Calculations on 2H-MoTe2 (P63/mmc) containing 1.6×10²¹ cm⁻³ substitutional Se_Te defects (6.25% of Te sites) (layered bulk, q = 0 dopants in a periodic supercell, cell fixed at the host r2SCAN+rVV10 lattice, dopant site 3m) with r2SCAN+rVV10 (remark: not checked against measurements) yield an average first-shell distance around selenium of 2.554 angstrom, a Se displacement from the substitutional site of 0.19 angstrom and an average first-shell distance around the replaced atom in the undoped lattice of 2.722 angstrom.